When Ge3SiC2 in Cm is calculated with GFN1-xTB (tight binding), the bulk modulus B is 110 GPa.

We ran hybrid DFT (HSE06) on HfTi3Si2C6 in P3m1 (+1.6% uniaxial strain along [11-20]) and found that its computed band gap is 1.42 eV.

When Pu2Pt2Ge in P4/mbm is calculated with HISS (remark: not the ground state), the computed band gap is 0.00 eV.

We ran DFT (PBEsol) on δ-Pd2Al3 (uniaxially strained by +1% along [1-100]) and found that its DOS within ~0.2 eV of EF is 0.232 states/eV per atom, its strain energy is 0.826 meV/atom and its tension-positive uniaxial stress is 1.687 GPa.

When HfV6Mn2 in C2/m, #12 is calculated with PET-OMat-S (machine-learned potential), the volume is 13.6 Å^3/atom.

When AlSiO3 in P-31m, #162 (under biaxial strain of +1.5% in the (0001) plane) is calculated with hybrid DFT (HSE06), the computed band gap is 6.73 eV.

We ran M05-2X on Cs4Pb4I3Cl9 in Pm (+3% biaxial strain in the (100) plane) and found that its computed band gap is 5.84 eV.

We ran evGW0@PBEsol on MgZn4S2Se3 in R3m, #160 and found that its computed lowest direct band-gap energy E_dir is 2.870 eV.

We ran hybrid DFT (HSE06) on EuNi2In2 in C2/m, #12 and found that its minimum optical phonon frequency ω_min at the Γ point (imaginary modes negative) is 73.35 cm-1.

We ran DFT (r2SCAN) on MnSnCl6 in P312, #149 (remark: not the ground state) and found that its minimum optical phonon frequency ω_min at the Γ point (imaginary modes negative) is 82.31 cm-1.

When CsLiTeBr4Cl2 in C2, #5 is calculated with DFT (r2SCAN), the average electron effective mass is 1.72 mₑ.

We ran hybrid DFT (HSE06) on Pd3Si4 in R-3m, #166 and found that its DOS within ~0.2 eV of EF is 0.248 states/eV per atom.